Computed values

r²SCAN+rVV10 run on BiOI monolayer/TiS2 interface finished: unrelaxed work of separation = 0.231 J/m², spacing = 3.463 Å, work function of the contact = 5.974 eV, change of vacuum level on adding the sheet = -0.187 eV